Calculated properties

CoCrCl6, freestanding sheet | GGA-PBEsol | electron affinity χ: 5.34 eV
Sn3PbO4, sheet, +1.6% uniaxial strain in its plane, at right angles to a shortest lattice vector | rSCAN (remark: doubtful) | electron affinity χ: 2.74 eV
BiSbSe2Te, freestanding sheet, in-plane εxx = εyy = +2.25% | HSE06@PBE | electron affinity χ: 4.75 eV
SnZnSe2, freestanding sheet | r²SCAN (remark: doubtful) | electron affinity χ: 3.73 eV